First-principles data

DFT (PBE) predicts that MnCoPtNi in Pmmm (+3% biaxial strain in the (001) plane) has a longest distance from Ni to its first shell of neighbours of 2.686 Å and a strain normal to the (001) plane of -2.793 %.
DFT (PBEsol) predicts that B2 NiAl in Pm-3m (+1.5% biaxial strain in the (001) plane, other dimensions held) has a mean distance to the nearest neighbour of 2.504 Å, a shortest distance from Al to its first shell of neighbours of 2.504 Å and a longest distance from Al to its first shell of neighbours of 2.504 Å.